First-principles data

Tl3NbSe4 in I-43m, Ta substituting for Nb, 1 in 4 / DFT-PBE / a-axis length: 8.048 angstrom / ⟨d⟩ from the doped site to its 4 NNs: 2.418 angstrom / change in average atomic volume: 0.246 %
trigonal Se in P3221 / DFT-PBEsol (remark: doubtful: the k-mesh, or the interpolation on it, may be too coarse) / a-axis length: 4.097 angstrom / unit cell dimension c: 5.113 angstrom; vs experimental value: a = 4.36, c = 4.95 Å (gray, 298 K)
W4Se5Te3 in Cm, V substituting for W (site 1 of 4), 1 in 8 / rVV10 / a-axis length: 27.63 angstrom / b-axis lattice constant: 3.451 angstrom / unit cell dimension c: 5.973 angstrom / ⟨d⟩ from the doped site to its 6 NNs: 2.547 angstrom / change in average atomic volume: -0.536 %
Ba2ZrSnO6 in Fm-3m, Al-for-Sn substitution, sublattice concentration 1/4 / DFT-r2SCAN / a-axis length: 8.284 angstrom / ⟨d⟩ from the doped site to its 6 NNs: 1.990 angstrom / change in average atomic volume: -1.688 %